Calculated properties

When gaseous AsH2(OH) (name: hydroxyarsine) is calculated with G0W0@ωB97X-D3(BJ)//ωB97X-D3(BJ) (remark: not checked against measurements), the electron binding energy of occupied level 6, numbered downward from the highest with degenerate levels taken together is 20.7 eV and the electron binding energy of occupied level 7, numbered downward from the highest with degenerate levels taken together is 31.2 eV.
We ran G0W0@ωB97X-D3(BJ)//ωB97X-D3(BJ) on gaseous GeMe3Cl (name: chlorotrimethylgermane) (remark: not checked against measurements) and found that its electron binding energy of occupied level 6, numbered downward from the highest with degenerate levels taken together is 22.4 eV, its electron binding energy of occupied level 7, numbered downward from the highest with degenerate levels taken together is 23.1 eV and its electron binding energy of occupied level 8, numbered downward from the highest with degenerate levels taken together is 24.4 eV.